DFT results

Ba₂In₂Bi₃ intermetallic (C2/m, No. 12) was studied in r²SCAN+rVV10, where its computed electronic band gap equals 0.00 eV.
CaTi₂VSb₄ (calcium titanium vanadium antimonide) (Fmmm, No. 69) was studied in r2SCAN, where its computed electronic band gap equals 0.00 eV.
Na₂LiSb (sodium lithium antimonide) (P6₃/mmc, No. 194) was studied in HSE06 with spin-orbit coupling, where its computed electronic band gap equals 1.17 eV.
Within HSEsol, YWB4 (Pbam) is found to have a computed electronic band gap of 0.38 eV.
SrNb₂O₄ (strontium niobium oxide) (Pbcm, No. 57) was studied in HSE06, where its computed electronic band gap equals 1.91 eV.
Within HSE06, C₄H₄I₂ (P1̄, No. 2) is found to have a computed electronic band gap of 3.47 eV.
AgSnF6 (P-1) was studied in HSE06, where its computed electronic band gap equals 2.88 eV.
Within r2SCAN, KNb₈O₁₄ (potassium niobium oxide) (P6₃/mmc, No. 194) is found to have a computed electronic band gap of 0.00 eV.
Within r2SCAN, In₂WN₄ (indium tungsten nitride) (R3̄, No. 148) is found to have a computed electronic band gap of 2.35 eV.
ZnBeSiO₄ (R3, No. 146) was studied in DD-r²SCANH with spin-orbit coupling, where its computed electronic band gap equals 8.19 eV.
Ag₅MgBeAl₅Te₁₂ (P1, No. 1) was studied in HSEsol, where its computed electronic band gap equals 2.20 eV.
Cu6PtTe6 (P-31m) was studied in HSE06, where its computed electronic band gap equals 0.00 eV.
scandium sesquitelluride (Sc₂Te₃) (R3̄m, No. 166) was studied in DD-RSH-CAM with spin-orbit coupling, where its computed electronic band gap equals 0.87 eV.
potassium metaantimonate (KSbO₃) (Pm3̄m, No. 221) was studied in HSE06, where its computed electronic band gap equals 0.67 eV.
Within HSE06, MgZnGaS3Cl (P2/c) is found to have a computed electronic band gap of 3.91 eV.
SrC2 (P42/mmc) was studied in HSE06, where its computed electronic band gap equals 2.58 eV.
Sr₂Ca₃Si₂N₆ (C2/m, No. 12) was studied in DD-r²SCANH with spin-orbit coupling, where its computed electronic band gap equals 3.83 eV.
Ba₃Mg₄Ge₄ (barium magnesium germanide) (Immm, No. 71) was studied in r²SCANh, where its computed electronic band gap equals 0.10 eV.
Within HSE06, Ag₂CdGeO₄ (I4̄2m, No. 121) is found to have a computed electronic band gap of 1.29 eV.
Within HSE06, Li₂V₇Si₄S₁₆ (P1, No. 1) is found to have a computed electronic band gap of 2.56 eV.
Experiment gives TlInTe2 (I4/mcm) a band gap of 0.86 eV (indirect). Within HSE06, TlSe-type thallium indium telluride is found to have a computed electronic band gap of 1.15 eV.
BaTi6O12 (I4/m) was studied in HSE06, where its computed electronic band gap equals 1.32 eV.
Mg₂Ni₃O₆ (magnesium nickel oxide) (C2/m, No. 12) was studied in HSE06, where its computed electronic band gap equals 2.03 eV.
PbBi₇PdGa₁₅O₃₆ (P1, No. 1) was studied in r²SCANh, where its computed electronic band gap equals 2.64 eV.
Ga₂Ti₄N₃ (gallium titanium nitride) (R3̄m, No. 166) was studied in r2SCAN, where its computed electronic band gap equals 0.00 eV.
Within HSE06, K₆LiMg₄AlSb₂As₄ (C222, No. 21) is found to have a computed electronic band gap of 1.80 eV.
Within HSE06, LiCaPtIn (F-43m) is found to have a computed electronic band gap of 0.00 eV.
Measurements on Bi2O3 (phase not stated) find a band gap of 2.8 eV (n-type). Within HSE06, Bi2O3 (Fd-3m) is found to have a computed electronic band gap of 3.92 eV.
Li2Nb4O11 (C2/c) was studied in HSE06, where its computed electronic band gap equals 4.21 eV.
Rh₂SnAs (rhodium tin arsenide) (P2₁, No. 4) was studied in r²SCAN+rVV10, where its computed electronic band gap equals 0.00 eV.
α-europium(II) metaborate was studied in HSE06, where its computed electronic band gap equals 2.47 eV.
MgRu3Os3Al2Si7 (P-1) was studied in HSE06, where its computed electronic band gap equals 0.68 eV.